Computed values

r²SCAN shifted to the HSE06 gap predicts that AgF5InLi in C2/c has a refractive index at 589 nm (at 7° from c) of 1.50, a refractive index at 589 nm (nearly perpendicular to the bc plane) of 1.51 and a refractive index at 589 nm (along b) of 1.51.
r²SCAN+U shifted to the HSE06 gap predicts that K2MnNaO4 in Fddd has a refractive index at 589 nm (along a) of 1.81, a refractive index at 589 nm (along b) of 1.83 and a refractive index at 589 nm (along c) of 1.81.
r²SCAN shifted to the HSE06 gap gives HoCrO4Br in C2/m a refractive index at 589 nm (along b) of 2.33, a refractive index at 589 nm (at 3° from c) of 2.40 and a refractive index at 589 nm (nearly perpendicular to the bc plane) of 2.57.
r²SCAN+rVV10 shifted to the HSE06 gap gives Br4CuKSr in P21/m a refractive index at 589 nm (along b) of 1.82, a refractive index at 589 nm (at 41° from c) of 1.84 and a refractive index at 589 nm (at 23° from a) of 1.86.
r²SCAN shifted to the HSE06 gap predicts that In2AlCrSe6 in C2/c has a refractive index at 589 nm (perpendicular to the bc plane) of 3.18, a refractive index at 589 nm (along c) of 3.41 and a refractive index at 589 nm (along b) of 3.65.
r²SCAN shifted to the HSE06 gap predicts that IrNa3O4 in Cmmm has a refractive index at 589 nm (along a) of 2.03, a refractive index at 589 nm (along b) of 2.78 and a refractive index at 589 nm (along c) of 2.24.
r²SCAN+rVV10 shifted to the HSE06 gap gives Cs2NpBr5Cl in I4mm a refractive index at 589 nm (across c) of 1.85 and a refractive index at 589 nm (along c) of 1.83.
r²SCAN+U shifted to the HSE06 gap gives O6Sr2VZr in P-1 a refractive index at 589 nm (at 36° from b) of 2.16, a refractive index at 589 nm (perpendicular to the ab plane) of 2.19 and a refractive index at 589 nm (at 37° from a) of 2.26.